Calculated properties

| crystal | space group | system | functional | remark | cell efficiency under the laser at 638 nm [%] | open-circuit voltage under the laser at 638 nm [V] | short-circuit current per watt under the laser at 638 nm [mA/W] | fill factor under the laser at 638 nm [%] |
|---|---|---|---|---|---|---|---|---|
| Ga3In2Cu3P2S6 | I-43m | light: 638, lifetime: 1, gap: HSE06, bands: semilocal | a photovoltaic cell's simulation (drift-diffusion, with HSE06's gap and AMSET on r2SCAN's bands) | - | 55.1 | 1.38 | 492 | 81 |
| BaSbS2F | Pnma | light: 638, lifetime: 1, gap: HSE06, bands: semilocal, shift: 0.8 | a photovoltaic cell's simulation (drift-diffusion from r2SCAN and HSE06, with an input set by hand) | with an input set by hand | 45.3 | 1.22 | 490 | 76 |
| Ba4As2Te | I-42d | light: 638, lifetime: 1, gap: G0W0, bands: semilocal | a photovoltaic cell's simulation (drift-diffusion, with G0W0's gap and AMSET on r2SCAN's bands) | - | 18.0 | 1.39 | 227 | 57 |
| Sb2S3 | Pnma | light: 638, lifetime: 1, gap: HSE06, bands: semilocal | a photovoltaic cell's simulation (drift-diffusion, with HSE06's gap and AMSET on r2SCAN's bands) | - | 48.2 | 1.17 | 508 | 82 |